LAK on r2SCAN geometries predicts that an O atom (bonded to 1 In and 2 Zn; 3.46 Å from the defect) at an O vacancy (charge 0; the missing O was bonded to 1 In, 1 Ga and 2 Zn; nearest metals Ga at 1.7 Å, In at 1.8 Å, Zn at 2.5 Å, Zn at 2.6 Å and Ga at 3.4 Å) in melt-quenched amorphous InGaZnO4 (quench rate 270 K/ps) (remark: such values missed their lab check; a learned potential made the glass) has an oxygen-17 quadrupolar coupling C_Q of 4.24 MHz.